{"compound": "SiO₂(amorphous)/HfO₂(largely crystalline) with a layer of 75% Mg–25% Pr mixed oxide", "method": "r2SCAN", "remark": "a learned potential made the glass", "Vth change [V]": -0.412, "Δt (thickness added to the stack) [Å]": 1.750, "excess energy per cation over the crystalline oxide [eV]": -0.110}
{"compound": "a-HfO₂–crystalline HfScN₂ interface, with 4.5 O/nm² at the interface", "method": "r2SCAN", "remark": "a learned potential made the glass; this method failed its lab check", "Φm,eff [eV]": 4.313}
{"compound": "tetragonal tin(110)/orthorhombic SrCaSi(001) interface", "method": "r²SCAN+rVV10", "d_min (film–substrate) [Å]": 2.59, "interface dipole barrier [eV]": 2.07}
{"compound": "CdZnTe₂(001)/Zr₅Si₃ interface", "method": "r2SCAN", "interfacial energy σ [J/m2]": 0.35}
{"compound": "titanium disilicide (010) [Fddd]/tetragonal zirconia(001) interface", "method": "r²SCAN+rVV10 with HSE06 band edges", "remark": "this method failed a lab check: a barrier's change between two metals on one substrate", "barrier height ΦBn [eV]": 0.92, "barrier height ΦBp [eV]": 4.78}
{"compound": "platinum(111) bonded to K-terminated potassium magnesium fluoride (001) (cubic perovskite structure)", "method": "r²SCAN+rVV10", "remark": "this method failed a lab check: a work of adhesion's change between two substrates", "interfacial work of separation [J/m2]": 0.40, "work of adhesion (limited to the metal's work of cohesion) [J/m2]": 0.40, "equilibrium contact angle [degrees]": 144}
{"compound": "2L-NaI(H₂O)₂", "method": "r²SCAN+rVV10", "remark": "this method failed a lab check: normal stiffness", "interlayer normal stiffness [GPa/nm]": 54.5}
{"compound": "zinc oxide (000-1)/ScCu interface", "method": "r2SCAN", "interfacial energy σ [J/m2]": -6.06}
{"compound": "cubic silver phosphate (110)/cubic YAG(110) heterojunction", "method": "r²SCAN+rVV10 with HSE06 band edges", "valence band discontinuity ΔEv (positive if higher in Ag₃PO₄) [eV]": 0.84, "conduction band discontinuity ΔEc (positive if higher in Ag₃PO₄) [eV]": -3.63}
{"compound": "C15 PrMg₂(110)/monoclinic arsenic triselenide (010) interface", "method": "r²SCAN+rVV10 with HSE06 band edges", "remark": "this method failed a lab check: a barrier's change between two metals on one substrate; 4f levels left out", "barrier height ΦBn [eV]": 1.30, "barrier height ΦBp [eV]": 0.66}
{"compound": "P-3m1 SrMg2As2(0001) on R-3c LaAlO3(01-12)", "method": "r²SCAN+rVV10", "d_min (film–substrate) [Å]": 1.91}
{"compound": "cubic zinc gallate (110)/orthorhombic calcium zirconate (001) interface", "method": "r²SCAN+rVV10", "interfacial work of separation [J/m2]": 2.34, "d_min (film–substrate) [Å]": 1.84, "interface dipole barrier [eV]": 1.47}